Simulation summary

| formula | system | method | remark | energy of the adsorbed products relative to the separated reactants [eV] | E(separated products) − E(separated reactants) [eV] |
|---|---|---|---|---|---|
| amorphous SiO2 with 4.1 OH per nm² | reaction O-[C3H9Si]* + Al(iBu)3 → O-Al(iBu)2* + [C3H9Si]iBu (Al(iBu)3 = triisobutylaluminium) at a full inhibitor layer of (dimethylamino)trimethylsilane (bound by SiMe3(NMe2) + H* → SiC3H9* + C2H7N; 2.8 per nm²), 1.45 nm² cell | rev-vdW-DF2//r2SCAN+rVV10 | not checked against measurements; one patch of a glass that a learned potential made; the slab has a lower form | -0.60 | -0.59 |